Computed values

Q: What does r²SCAN+rVV10 give for wurtzite GaN with In on 41.7% of the cation sites (stress-free, one quasi-random Ga28In20N48 cell) (remark: this method missed its lab check)?
A: The ε∞ (E ⊥ c) is 6.39 and the extraordinary component of the high-frequency dielectric tensor, E ∥ c is 6.60.

Task: estimate the DFT-HSE06 result for Ru5Si3 (Pbam) (r2SCAN structure, axes c < a < b).
Answer: product of bulk resistivity and electron mean free path for current along a, with constant mean free path 22.6 ×10⁻¹⁶ Ω m², ρλ along the b axis at constant λ 32.6 ×10⁻¹⁶ Ω m², c-axis ρ₀λ figure of merit in the constant-mean-free-path approximation 10.9 ×10⁻¹⁶ Ω m² and resistivity × mean free path (constant MFP, based on direction-averaged conductivity) 18.0 ×10⁻¹⁶ Ω m²

Task: estimate the HSE06 (partly with r²SCAN force constants) + T-matrix and Boltzmann transport result for the Fe interstitial (Feᵢ) in Si (q = +1, 2S = 3, no scattering by free electrons or holes) (remark: the same calculation in r2SCAN missed its lab check on dopants that give free carriers; leaves out scattering by the defect's spin or reorientation; rough, as its electronic state depends on the k-points).
Answer: 300 K lattice thermal conductivity at a defect density of 1E17 cm-3 173 W/m·K, lattice component of the thermal conductivity at 300 K with 1 × 10¹⁸ defects per cm³ 169 W/m·K, phonon contribution to the thermal conductivity at 300 K with 1 × 10¹⁹ defects per cm³ 144 W/m·K, lattice thermal conductivity κL (300 K, 1e20 defects/cm³) 84.2 W/m·K and lattice thermal conductivity (LTC) with 1 × 10^21 defects/cm^3 at T = 300 K 33.5 W/m·K

Task: estimate the ωB97M-V//ωB97X-D3(BJ) result for the gas-phase dissociation AlMe(NH2)2⁺ → AlMe(NH2)⁺ + NH2 (remark: not checked against measurements).
Answer: 0 K dissociation energy 1.99 eV